First-principles data

Formula, Theory, Remark, Unrelaxed work of separation W_sep [J m⁻²], Monolayer–substrate separation [Å], Contact work function [eV], E_vac(with sheet) − E_vac(without sheet) [eV]
Ti(11-20)/single-layer GaTe contact, r2SCAN+rVV10, the sheet didn't stay whole, 3.94, 1.52, 3.34, 1.40